Simulation summary

Q: What does PBEsol give for neutral antisite manganese on the arsenic sublattice in RbMnAs (P4/nmm) (calculated in a cell of 24 atoms) (remark: doubtful: this method may have relaxed the cell to another structure than the given one)?
A: The average outward movement of the atoms coordinating the defect site is -0.088 angstrom and the largest host-atom relaxation distance is 0.136 angstrom.

Q: What does HSEsol give for a copper atom occupying a magnesium lattice site in MgZrN2 (Pnma) (1 of 8 replaced)?
A: The theoretical energy of the lowest unoccupied state relative to the highest occupied state is 1.836 eV, the total magnetization of the cell is 1 μB and the maximum site-projected spin moment is 0.574 μB.

Task: estimate the PET-OMat-S (machine-learned potential) result for a neutral Sc-on-Au antisite (next to 3 Au, 12 Ni and 1 Sc) in ScNi8Au3 (R3m) (36-atom cell, from the pure elements).
Answer: formation enthalpy -2.4 eV

Task: estimate the r2SCAN result for the (110) surface of Fe2HfF8 (I-42m) (film 3.5 angstroms in thickness).
Answer: magnetic moment 0.7 μB/atom

Task: estimate the r2SCAN+D3(BJ)-ATM result for a boron atom occupying a gallium lattice site (site 1 of 3) in Ga3Al5P7As (R3m) (1 of 9 replaced).
Answer: theoretical largest spacing between adjacent energy levels near the Fermi level 1.646 eV and theoretical energy of the lowest unoccupied state relative to the highest occupied state 1.646 eV

Task: estimate the EV93 result for a sheet of ScGeBiTe4 (R3m) (1 layer).
Answer: average electron effective mass 0.61 m_0

Q: What does r2SCAN give for Au4Sn2Bi3 (C2/m)?
A: The volume per atom is 25 Å^3/atom.

Q: What does r2SCAN give for a sulfur atom occupying an arsenic lattice site (site 1 of 2) in In4NAs3 (Amm2) (1 of 12 replaced)?
A: The lattice constant a is 4.114 angstrom, the unit cell dimension b is 8.240 angstrom, the c is 11.69 angstrom, the average bond length at the dopant site (4 nearest neighbors) is 2.660 angstrom and the change in cell volume per atom is -0.225 %.

Q: What does PET-OMAD-S (machine-learned potential) give for WMoAl2 (P4mm)?
A: The lowest optical-branch frequency at the BZ center (negative for an imaginary mode) is 164.8 1/cm.

Task: estimate the HSE06 result for Ba3Ca3Mg2 (C2/m).
Answer: density of electronic states g(E) within roughly 0.4 eV on either side of the Fermi level 0.905 states/eV per atom

Q: What does r2SCAN+rVV10 give for TaMo3Ir8Co4 (Cm) (remark: doubtful: it includes the strain energy of another functional's geometry)?
A: The ΔE_f is -0.3 eV per atom.

Q: What does EAM (force field) give for Ti2Ta (P6/mmm)?
A: The lowest optical-branch frequency at the BZ center (negative for an imaginary mode) is -88.43 1/cm.

Task: estimate the r2SCAN result for a gold atom occupying a platinum lattice site in SrMg2Pt (R3m) (1 of 8 replaced).
Answer: lattice constant a 4.654 angstrom, c 16.99 angstrom, average bond length at the dopant site (7 nearest neighbors) 2.877 angstrom and change in cell volume per atom 0.710 %

Task: estimate the r2SCAN result for the (10-10) surface of GdCuCd (P-62m) (12.8 Å film).
Answer: work function Φ 3.2 eV

Q: What does PBEsol give for InAl2B2As5 (R3m)?
A: The lowest optical-branch frequency at the BZ center (negative for an imaginary mode) is 34.96 1/cm.

Task: estimate the r2SCAN result for a 2D sheet of Zr4SnSe10.
Answer: conduction band minimum below the vacuum level 5.4 eV

Task: estimate the HSE06 result for neutral antisite copper on the cobalt sublattice in CuCo2Te4 (I41/amd) (calculated in a cell of 28 atoms).
Answer: density of electronic states g(E) within roughly 0.4 eV on either side of the Fermi level 0.292 states/eV per atom

Task: estimate the SevenNet-l3i5 (machine-learned potential) result for a neutral vacancy on the thallium sublattice in Tl2Fe3S4 (C2/m) (36-atom simulation cell, with respect to the elemental phases).
Answer: formation enthalpy 0.0 eV

Task: estimate the r2SCAN+rVV10 result for a germanium atom occupying an oxygen lattice site (site 3 of 3) in hexagonal perovskite Ba5Ta4O15 (1 of 15 replaced) (remark: doubtful: the moment doesn't fit the electron count, so bands are partly filled on this k-mesh).
Answer: total magnetization of the cell 1.5 μB and maximum site-projected spin moment 0.445 μB

Q: What does r2SCAN give for neutral antisite manganese on the hafnium sublattice in Hf2Mn3Fe (R-3m) (calculated in a cell of 24 atoms)?
A: The average outward movement of the atoms coordinating the defect site is -0.035 angstrom and the largest host-atom relaxation distance is 0.080 angstrom.

Q: What does BEEF-vdW give for Na substituting for Li in Rb2LiCdF6 (Fm-3m) (1 in 4)?
A: The density of electronic states g(E) within roughly 0.4 eV on either side of the Fermi level is 0.647 states/eV per atom.

Task: estimate the r2SCAN result for a neutral vacancy on the nitrogen sublattice (site 3 of 5) in Zr5V2C2N5 (P1) (calculated in a cell of 28 atoms) (remark: doubtful: the cells may differ in a second way, such as a distortion that only some of them made, so their differences needn't come from the stated change).
Answer: largest host-atom relaxation distance 0.168 angstrom

Task: estimate the rev-vdW-DF2 result for a (100) slab of LaPdSb2 (approx. thickness 9 Å, Sn instead of the outermost Sb) (remark: doubtful).
Answer: density of electronic states g(E) within roughly 0.2 eV on either side of the Fermi level 0.496 states/eV per atom

Q: What does HSEsol give for praseodymium orthoarsenate (I41/a)?
A: The maximum site-projected spin moment is 1.909 μB.